Formula & Space group & System & Method & Remark & Result \\
\hline
HfTiZn & P4/nmm, #129 & - & r2SCAN+SOC & - & density of states within about 0.2 eV of the Fermi energy 0.810 states/eV per atom \\
rock-salt TiC & Fm-3m & - & SCAN & - & density of states within about 0.2 eV of the Fermi energy 0.127 states/eV per atom \\
LaInGaSn & Pmmm, #47 & - & SCAN+rVV10 & - & density of states within about 0.2 eV of the Fermi energy 0.459 states/eV per atom \\
Pd$_{5}$Cu & P4/mmm, #123 & - & DFT (PBEsol) & - & density of states within about 0.2 eV of the Fermi energy 1.778 states/eV per atom \\
Al$_{5}$N$_{2}$PSbAs & Cm, #8 & - & DFT (PBEsol) & doubtful: the cells may differ in a second way, such as a distortion that only some of them made, so their differences needn't come from the stated change & density of states within about 0.2 eV of the Fermi energy 0.164 states/eV per atom \\
Mo$_{3}$IrRhAl$_{3}$ & P3m1, #156 & - & HSE06 hybrid DFT & doubtful: the average over energy may be far from the value at the Fermi level itself, and can even change the other way & density of states within about 0.2 eV of the Fermi energy 0.465 states/eV per atom \\
Ta2W3Ti2 & R-3m & - & DFT (PBEsol) & - & density of states within about 0.2 eV of the Fermi energy 1.206 states/eV per atom; Hill shear modulus 69.45 GPa; Young's modulus (Voigt–Reuss–Hill average) 188.5 GPa; C$_{11}$ 316.6 GPa; C$_{12}$ 161.9 GPa; C$_{13}$ 174.9 GPa \\
NbWS3Se & P3m1 & - & r2SCAN+D3(BJ) & - & density of states within about 0.2 eV of the Fermi energy 0.452 states/eV per atom \\
Nb$_{2}$MoCo & P4/mmm, #123 & uniaxial strain ∥ [001]: +3.6%, transverse dimensions constant & DFT (PBEsol) & - & density of states within about 0.2 eV of the Fermi energy 0.885 states/eV per atom; Fermi-surface average of v$_{F}$ 2.966 10⁵ m/s; DOS spin polarization near E$_{F}$ 19.42 %; largest atomic spin magnetic moment 1.074 μB; E$_{strain}$ 17.87 meV atom⁻¹; uniaxial normal stress (compression negative) 10.08 GPa \\
1T-SiTe$_{2}$ & - & - & DFT-LDA & doubtful & density of states within about 0.2 eV of the Fermi energy 0.461 states/eV per atom; Fermi-surface average of v$_{F}$ 5.917 10⁵ m/s \\
HfNbSnS$_{6}$ & R3, #146 & - & HSE06+D3(BJ) & - & density of states within about 0.2 eV of the Fermi energy 0.170 states/eV per atom \\
Sc$_{2}$B & P$\bar{3}$m1, #164 & lattice fixed to that of Sc$_{2}$C & HSE06+D3(BJ) & - & density of states within about 0.2 eV of the Fermi energy 0.841 states/eV per atom; Fermi-surface average of v$_{F}$ 3.369 10⁵ m/s \\
Mg$_{2}$Pd$_{3}$Sn$_{2}$ & R3m, #160 & - & OFR2 & - & density of states within about 0.2 eV of the Fermi energy 0.384 states/eV per atom \\
MgRuNi$_{2}$C & P4/mmm, #123 & - & OFR2 & - & density of states within about 0.2 eV of the Fermi energy 0.299 states/eV per atom \\
rutile RuO$_{2}$ & - & under biaxial strain of -1.5% in the (110) plane & HSE06 hybrid DFT & - & density of states within about 0.2 eV of the Fermi energy 0.189 states/eV per atom; E$_{strain}$ 11.25 meV atom⁻¹; average in-plane normal stress (+ tensile, − compressive) -12.14 GPa \\
Co$_{3}$Al & Fm$\bar{3}$m, #225 & - & r2SCAN meta-GGA & - & density of states within about 0.2 eV of the Fermi energy 0.739 states/eV per atom; Fermi-surface average of v$_{F}$ 3.556 10⁵ m/s; DOS spin polarization near E$_{F}$ -59.66 %; largest atomic spin magnetic moment 2.091 μB \\